Computed values

WSnS2Se2 [P3m1] by rev-vdW-DF2 → N(E) within ~0.2 eV of EF 0.287 states/eV per atom
LaAg2 [P6/mmm] by WC → N(E) within ~0.2 eV of EF 0.897 states/eV per atom, Fermi velocity averaged over the Fermi surface 4.105 10⁵ m/s
TiW2NbSi4 [Pmm2] by WC → N(E) within ~0.2 eV of EF 0.463 states/eV per atom
Li3Al2 [R-3m] by SCAN → N(E) within ~0.2 eV of EF 0.185 states/eV per atom
ordered Zr0.5Ti0.5Sn [Pmn2_1] by DFT (PBEsol) → N(E) within ~0.2 eV of EF 0.388 states/eV per atom
Ta2PdS6 [C2/m] by DFT-LDA → N(E) within ~0.2 eV of EF 0.150 states/eV per atom
WSnTe4 [P3m1], under 1.5 GPa by rev-vdW-DF2 (remark: doubtful: the result may have an error that comes from the set-up or the analysis) → N(E) within ~0.2 eV of EF 0.554 states/eV per atom
CoPtPdNi [Pm], (001) in-plane biaxial strain of +1% by DFT (PBE) → N(E) within ~0.2 eV of EF 1.240 states/eV per atom, near-EF spin polarization -65.57 %, largest atomic spin magnetic moment 1.963 μ_B
GaAlNP [Pmm2], (001) in-plane biaxial strain of -0.5% by DFT (PBEsol) (remark: doubtful) → N(E) within ~0.2 eV of EF 0.047 states/eV per atom
ordered TiSi0.5Ge0.5 [Pmmm] by PBE+SOC → N(E) within ~0.2 eV of EF 0.576 states/eV per atom
Hf3VSe8, sheet by PW91 (remark: doubtful) → N(E) within ~0.2 eV of EF 0.478 states/eV per atom
FeCoPtNi [Pmmm] by SCAN → N(E) within ~0.2 eV of EF 0.441 states/eV per atom, Fermi velocity averaged over the Fermi surface 4.931 10⁵ m/s, near-EF spin polarization -29.32 %, largest atomic spin magnetic moment 3.218 μ_B
TlGaBi2 [P4/mmm], (001) in-plane biaxial strain of +1% by DFT-LDA (remark: doubtful) → N(E) within ~0.2 eV of EF 0.425 states/eV per atom, Fermi velocity averaged over the Fermi surface 6.569 10⁵ m/s
rock-salt TiN by revPBE → N(E) within ~0.2 eV of EF 0.435 states/eV per atom, Fermi velocity averaged over the Fermi surface 6.909 10⁵ m/s
NbSi2 [P6/mmm] by PBE+rVV10L → N(E) within ~0.2 eV of EF 0.513 states/eV per atom, relative energy vs. the P6422 polymorph 485.3 meV per atom
hexagonal VSi2, -0.8% uniaxial deformation along [11-20] by DFT (PBE) → N(E) within ~0.2 eV of EF 0.592 states/eV per atom, energy difference ΔE with respect to the unstrained lattice 0.990 meV per atom, uniaxial normal stress (compression negative) -2.911 GPa
CoPd [P-6m2], on the lattice of CoCu by DFT (PBEsol) → N(E) within ~0.2 eV of EF 0.867 states/eV per atom, Fermi velocity averaged over the Fermi surface 4.077 10⁵ m/s, near-EF spin polarization -61.00 %, largest atomic spin magnetic moment 1.737 μ_B [expt.: unstrained CoPd (phase not stated): ordered moment 2 μB (for Co, neutron diffraction)]
Zr3Ag [Pm-3m], (001) in-plane biaxial strain of -1% by revPBE → N(E) within ~0.2 eV of EF 1.395 states/eV per atom, Fermi velocity averaged over the Fermi surface 2.634 10⁵ m/s, energy difference ΔE with respect to the unstrained lattice 1.707 meV per atom, mean in-plane stress σ∥ (positive = tensile) -1.060 GPa
GaAlNAs [Pmm2] by WC → N(E) within ~0.2 eV of EF 0.165 states/eV per atom, Fermi velocity averaged over the Fermi surface 4.722 10⁵ m/s
Zr2TaNb2N5 [R3m], -2.25% biaxial strain in the (0001) plane by DFT (PBE) → N(E) within ~0.2 eV of EF 0.414 states/eV per atom
BaHfFe2Si2 [P4mm], (100) in-plane biaxial strain of +0.8% by r2SCAN+rVV10 → N(E) within ~0.2 eV of EF 0.676 states/eV per atom
Sr2Ag2CTe [P-6m2] by PW91 (remark: doubtful) → N(E) within ~0.2 eV of EF 0.039 states/eV per atom
LuNbSe4 [P-6m2], (0001) in-plane biaxial strain of -0.5% by r2SCAN+D3(BJ) → N(E) within ~0.2 eV of EF 1.031 states/eV per atom
MnCoPt2Ni4 [Pmm2] by TPSS → N(E) within ~0.2 eV of EF 0.984 states/eV per atom, near-EF spin polarization -58.97 %, largest atomic spin magnetic moment 3.593 μ_B